DFT results

formula	space group	case	functional	surface energy σ [J/m2]
TaN	P-62m	(10-10) surface, 12.0 Å film	r2SCAN	2.94